First-principles data

When Al5B2N7 (R3m) is calculated with r2SCAN, the calculated min. direct gap is 4.446 eV.

When Ba3WS6 (Fm-3m) (at 3 GPa) is calculated with PBEsol, the mean atomic volume is 27 Å³/atom.

We ran PBE on half-Heusler LuPtBi and found that its mean atomic volume is 25 Å³/atom.

When Bi2O2Se (bismuth oxyselenide) (I4/mmm) (under biaxial strain of +1.6% in the (001) plane, other dimensions fixed) is calculated with HSE06@PBE, the calculated E_gap is 1.0 eV.

When Ba3TaTi2O9 (P4/mmm) (-1.5% uniaxial strain along [100]) is calculated with revPBE (remark: doubtful), the degree of spin polarisation around E_F is 13.17 %.

When HfTaC2 (R-3m) is calculated with vdW-DF-cx, the average DOS within approximately ±0.2 eV of the Fermi level is 0.278 states/eV per atom and the Fermi velocity averaged over the Fermi surface is 7.473 10⁵ m/s.

We ran r2SCAN on LaCo7O12 (Im-3) and found that its magnetic moment is 0.1 μB per atom.

When Sc5AlN6 (C2/m) (+2% isotropic strain within the (001) plane) is calculated with PET-OMat-S (machine-learned potential), the mean atomic volume is 11 Å³/atom.

We ran MACE-MPA-0 (machine-learned potential) on Ba2PbZrO6 (P4/mmm) and found that its elastic stiffness coefficient c44 is 60.08 GPa.

When SnSi2O6 (C2) is calculated with PET-OMAD-S (machine-learned potential), the B_0 is 28 GPa.

When BeCdSSe (R3m) is calculated with GLLB-SC, the harmonic mean of the directional hole effective masses is 0.453 m_0.

When Zn2InAl3O8 (Cm) (under uniaxial strain of +2% in the [100] direction) is calculated with PBEsol+D3(BJ), the strain energy E_s is 3.379 meV/atom and the applied uniaxial stress (σ > 0 for tension) is 5.218 GPa.

When Sr2CaF6 (Immm) (+1.2% isotropic strain within the (001) plane) is calculated with PET-MAD-S 1.6 (machine-learned potential), the strain energy E_s is 1.650 meV/atom and the ⟨σ_∥⟩ (tension positive) is 1.471 GPa.

When ordered Sc0.5Ga0.5N (R-3m) is calculated with rev-vdW-DF2, the mean atomic volume is 11 Å³/atom.

When ZrGeSi2O8 (C2/m) (+1.6% biaxial strain in the (001) plane) is calculated with HSE06@PBE, the calculated E_gap is 5.0 eV.

When HfWNbN3 (Imm2) is calculated with SCAN (remark: doubtful: it includes the strain energy of another functional's geometry), the heat of formation is -0.9 eV/atom.